Calculated properties

crystal; functional; remark; relative energy of substitutional Pt, referenced to the most stable Pt state there [eV]; E(Pt_Cu + V_Cu pair) − E(most stable Pt state there) [eV]
diffusion of platinum along the Σ3 (111)[1-10] symmetrical tilt grain boundary in face-centered cubic copper; RPBE; the same calculation in r2SCAN missed its lab check; 0.00; 0.99